{"compound": "fluorinated α-Al2O3(0001), with 15.3 bridging F per nm², after adsorbing 5.8 HF per nm²", "system": "1.37 nm² cell", "method": "r2SCAN+rVV10", "remark": "a rebuilt layer, which a real surface needn't reach; from a provisional projection", "mean ICOHP of the intact back bonds to Al before the modification (surface O bonded to 1 H of the added atoms) [eV]": -4.51, "mean ICOHP of the intact back bonds to Al after the modification (surface O bonded to 1 H of the added atoms) [eV]": -4.47}